DFT results

AlMg3Pd4 (space group P4/mmm), P4/mmm order with 50% unlike pairs | HSE06 hybrid DFT (remark: doubtful: it includes the strain energy of another functional's geometry) | E − E(Im-3m ordering): -7.091 meV per atom
AgIn4Ni3 (space group P4/mmm), P4/mmm order with 33% unlike pairs | LAK (remark: doubtful: it includes the strain energy of another functional's geometry) | E − E(Im-3m ordering): -33.84 meV per atom